Computed values

We ran r²SCAN+rVV10 on a parallel bilayer of BN with its upper layer shifted 1/6 of the cell's long diagonal from Ab Ab stacking (at +4% biaxial strain, sites lettered from the bottom, anions in capitals, Ab Bc is at 1/3) (remark: not checked against measurements) and found that its energy relative to Ab Bc stacking is 18.25 meV per unit cell, its d$_{int}$ (distance between the layers' facing atomic planes) is 3.463 Å and its Δφ (electrostatic potential in vacuum, above minus below) is 31.9 mV.